crystal	symmetry	theory	result
ordered Rb0.5K0.5CdP	P-3m1, trigonal	r2SCAN+rVV10	electron effective mass 0.10 mₑ
Cs2LiScBr6	R-3m, rhombohedral	HSE06	computed E_gap 4.42 eV
Cs3Pb2MgF9	P-3m1	r2SCAN with spin–orbit coupling	spin splitting ΔE_VB 0.00 meV; coefficient α of the SOC-induced valence-band spin splitting 0.00 eV Å; spin splitting of the conduction band 0.00 meV; spin-splitting coefficient α for conduction electrons 0.00 eV Å
HgS2O7	P21/c	r²SCAN	K_0 22 GPa